Q: What does r²SCAN give for TbSc4S5 (space group C2/m, monoclinic)?
A: The bulk elastic modulus is 105 GPa.

Task: estimate the r²SCAN result for FrUTaO6 (space group P2/c, monoclinic).
Answer: bulk elastic modulus 97 GPa

Q: What does r²SCAN give for Mo2OsB2 (space group Pnnm, orthorhombic)?
A: The bulk elastic modulus is 339 GPa.

Q: What does r²SCAN give for delafossite CuRhO2 (space group R-3m)?
A: The bulk elastic modulus is 184 GPa.

Q: What does r²SCAN give for BaH2SI2 (space group Pnma, orthorhombic)?
A: The bulk elastic modulus is 14 GPa.

Q: What does r2SCAN+rVV10 give for KSbP2S6 (space group P21)?
A: The bulk elastic modulus is 21 GPa.